When (CH₃)₃CNH₂* dissociating to CH₃C(CH₂)(CH₃)NH₂* + H* on Ru(0001) at 1.9 chd/nm² (1.59 nm² cell, chd: 1,3-cyclohexadiene) is calculated with optB88-vdW//rev-vdW-DF2 (remark: the same calculation in rev-vdW-DF2 missed its lab check on clean surfaces' barriers; the clean surface's cell may differ in width), the energy of the transition state less that on the clean surface, both relative to the gas is 0.31 eV.
We ran optB88-vdW//rev-vdW-DF2 on H₂O₂* dissociation to 2 OH* on the Rh(111) surface covered with 3.0 PF₃ per nm² (simulation cell of 1.01 nm² in the surface plane) (remark: the same calculation in rev-vdW-DF2 missed its lab check on clean surfaces' barriers; the clean surface's value is doubtful) and found that its energy of the transition state less that on the clean surface, both relative to the gas is -0.01 eV.
When the reaction HCOOH* → HCO* + OH* on Ir(111) precovered with 1.9 acac per nm² (1.61 nm² cell, acac: acetylacetonate) is calculated with rev-vdW-DF2 (remark: this method missed its lab check on clean surfaces' barriers; the clean surface's cell may differ in width), the energy of the transition state less that on the clean surface, both relative to the gas is -0.10 eV.
When the dissociation of adsorbed H₂ into 2 H adatoms on Mo(110) at an acetylacetonate coverage of 2.3 nm⁻² (1.75 nm² cell, acac: acetylacetonate) is calculated with rev-vdW-DF2 (remark: this method missed its lab check on clean surfaces' barriers; the layer has a lower arrangement that the search missed; the clean surface's cell may differ in width), the energy of the transition state less that on the clean surface, both relative to the gas is 0.00 eV.